{"formula": "L21 LaAg₂In", "xc": "r2SCAN", "heat of formation [eV atom⁻¹]": -0.40}
{"formula": "NiB₃₂As₃₂", "sg": "P4̄3m", "xc": "r2SCANh", "atomic volume [Å³ per atom]": 13.5}
{"formula": "Ba₄WO₇", "sg": "P2₁/c", "xc": "HSE06", "calculated direct band gap [eV]": 3.94, "ρ [g/cm3]": 6.73, "energy relative to competing phases [meV/atom]": 9}
{"formula": "Cd₄BeS₅", "sg": "I4̄", "xc": "HSE06", "magnetization M [μB/atom]": 0.00}
{"formula": "Ta₁₁Ru₆Hg₂", "sg": "I4/mmm", "xc": "PBEsol", "atomic volume [Å³ per atom]": 16.6}
{"formula": "Sc4Ti4N7", "sg": "R3m", "xc": "r2SCAN", "magnetization M [μB/atom]": 0.00}
{"formula": "vaterite-type DyBO₃", "sg": "C2/c", "xc": "G0W0 from r2SCAN", "remark": "4f levels left out", "lowest direct QP gap from one-shot GW starting from r2SCAN [eV]": 8.47, "smallest vertical gap minus band gap by single-shot GW on r2SCAN orbitals [eV]": 0.02}
{"formula": "Mg2Zn2CrN4S", "sg": "C2", "xc": "r2SCAN", "atomic volume [Å³ per atom]": 13.0}
{"formula": "Ca₄YNi₈Si₂(100) surface", "sg": "I4₁/a", "xc": "RPBE", "remark": "on the CaNi side of (100), nearest to Ca and Ni", "E_a(N₂(g) dissociative adsorption, RPBE) [eV]": 0.09}
{"formula": "Sc₃Hf₄N₈", "sg": "R3̄m", "xc": "r2SCAN+rVV10", "weighted surface energy γ̄ (Wulff shape) [J/m²]": 1.20, "percentage of total facet area from the dominant form in the equilibrium morphology [%]": 57, "Wulff shape flatness": 2.86, "equilibrium crystal shape (ECS) elongation": 1, "equilibrium crystal shape (ECS) sphericity Ψ": 0.73, "formation energy of a 5 nm nanoparticle [eV atom⁻¹]": -1.860}
{"formula": "CuPSe₂", "sg": "C2/c", "xc": "r2SCAN+rVV10", "ρ [g/cm3]": 4.87, "energy relative to competing phases [meV/atom]": -30, "cohesive energy (E_coh) [eV atom⁻¹]": 3.45}
{"formula": "Ta₂Mo₁₆H₃Te₂₄(010) surface", "sg": "P1̄", "xc": "r2SCAN", "surface energy σ [J/m²]": 0.29}
{"formula": "Ag5CuV2O8", "sg": "P1", "case": "(011) surface", "xc": "r2SCAN", "surface energy σ [J/m²]": 0.51}
{"formula": "TiW7", "sg": "P4/mmm", "case": "(112) surface", "xc": "r2SCAN", "surface energy σ [J/m²]": 3.40}
{"formula": "Ti2Rh5B5", "sg": "P3m1", "xc": "r2SCAN", "ρ [g/cm3]": 8.23, "energy relative to competing phases [meV/atom]": 173, "cohesive energy (E_coh) [eV atom⁻¹]": 6.18, "density of states at the Fermi level [per eV per atom]": 0.46}
{"formula": "CdAl2SiP4", "sg": "Pmn21", "xc": "r2SCAN+rVV10", "ρ [g/cm3]": 3.19, "energy relative to competing phases [meV/atom]": 4, "cohesive energy (E_coh) [eV atom⁻¹]": 3.99}
{"formula": "KGdI₄", "sg": "P1̄", "xc": "r2SCAN", "remark": "the magnetic order is undecided", "maximum local magnetic moment [Bohr magnetons]": 7.02, "net magnetization [T]": 0.32, "ferromagnetic stabilization energy relative to the lowest competing magnetic order [meV per magnetic atom]": 0.0}
{"formula": "LiSiSe₂", "sg": "P1̄", "xc": "r2SCAN", "atomic volume [Å³ per atom]": 22.7}
{"formula": "LiBeVO₄", "sg": "I4̄", "xc": "r2SCAN+U", "heat of formation [eV atom⁻¹]": -2.58}
{"formula": "WCoP", "sg": "Pnma", "xc": "r2SCAN", "ρ [g/cm3]": 12.68, "energy relative to competing phases [meV/atom]": 7, "cohesive energy (E_coh) [eV atom⁻¹]": 5.73, "density of states at the Fermi level [per eV per atom]": 0.37}
{"formula": "CuNbO₃", "sg": "C2/m", "xc": "r2SCAN", "heat of formation [eV atom⁻¹]": -2.14}
{"formula": "LuHfO₃Br", "sg": "P2₁/c", "xc": "r2SCAN", "heat of formation [eV atom⁻¹]": -3.44}
{"formula": "CdSc2Se4", "sg": "Fd-3m", "case": "(100) surface", "xc": "r2SCAN+rVV10", "remark": "may be polar", "surface energy σ [J/m²]": 0.77}
{"formula": "La₁₂BiNb₃O₂₈", "sg": "Pm", "xc": "HSE06", "heat of formation [eV atom⁻¹]": -3.25}